Computed values

HSE06+SOC predicts that holes in BeZnSn2As4 in I-42m has a thermopower at 600 K for a doping level of 1e+18 cm⁻³ of 494 μV K⁻¹, a thermopower at 600 K for a doping level of 1e+19 cm⁻³ of 310 μV K⁻¹, a thermopower at 600 K for a doping level of 1e+20 cm⁻³ of 168 μV K⁻¹ and a thermopower at 600 K for a doping level of 1e+21 cm⁻³ of 72 μV K⁻¹.

HSE06+SOC gives conduction electrons in ordered Hg0.25Zn0.75O in Pmn2_1, orthorhombic a thermopower at 600 K for a doping level of 1e+18 cm⁻³ of -373 μV K⁻¹, a thermopower at 600 K for a doping level of 1e+19 cm⁻³ of -187 μV K⁻¹ and a thermopower at 600 K for a doping level of 1e+20 cm⁻³ of -62 μV K⁻¹.